Task: estimate the transition-state theory on r2SCAN+rVV10 result for the reaction O-Hf(C5H5)(NMe2)2* → O-Hf(C5H5)(NMeCH2)* + HNMe2 (hydrogen transfer between ligands; following O-H* + HfCp(NMe2)3 → O-Hf(C5H5)(NMe2)2* + HNMe2; the grafted Hf is bonded to one O of the surface) on α-cristobalite SiO2(101) with 4.9 Q3 silanols (single Si-OH) per nm² (1.63 nm² simulation cell) (remark: not checked against measurements).
Answer: log10 of the rate constant of crossing the barrier in s⁻¹ (100 °C) -6.2, log10 of the rate constant of crossing the barrier in s⁻¹ (200 °C) -2.2, log10 of the rate constant of crossing the barrier in s⁻¹ (300 °C) 0.5 and log10 of the rate constant of crossing the barrier in s⁻¹ (400 °C) 2.3

Q: What does r2SCAN give for an In atom (neighbours O at 2.01, 2.11, 2.15, 2.19 and 2.37 Å; nearest metal Ga at 3.00 Å; 2.38 Å from the defect) at an O vacancy (charge +2; the missing O was bonded to 1 In, 1 Ga and 2 Zn; nearest metals Ga at 2.2 Å, In at 2.4 Å, Zn at 2.7 Å, Zn at 2.9 Å and Ga at 3.3 Å) in a-InGaZnO4 model prepared by cooling at 270 K/ps (remark: not checked against measurements; a learned potential made the glass; without the cell's charged background, about 0.2 eV higher per unit of positive charge; with the core hole its sign may differ)?
A: The initial-state In 1s binding-energy shift (relative to its element's mean in the defect-free film) is 0.84 eV and the initial-state In 1s binding-energy shift (relative to the same atom without the defect) is 0.63 eV.